First-principles data

TaFe4Rh (space group F-43m, no. 216) was studied in r2SCAN meta-GGA, where its nearest neighbours (Fe–Fe) equals 2.39 Å, its nearest neighbours (Fe–Rh) equals 2.81 Å and its nearest neighbours (Ta–Fe) equals 2.81 Å.
Within HSE06 hybrid DFT, KSr2IrH8 (space group P-3m1) is found to have a calculated band gap of 2.9 eV.